β-Si3N4(0001) with 6.0 Si-H and 6.0 NH per nm², etch step (*N)2(*NH)SiH + HF(g) + HF(g) → (*N)(*NH)SiHF + *NH + HF(g) (HF breaking the Si-N back bond (to *N), with a second HF as the proton's relay), 1.50 nm² cell by HSE06-D3(BJ)//r²SCAN+rVV10 (remark: r2SCAN+rVV10 missed its lab check on barriers) → E(TS) − E(adsorbed reactants) 0.90 eV, ΔETS vs. isolated reactants -0.04 eV, energy barrier for the back reaction from the adsorbed product complex 0.26 eV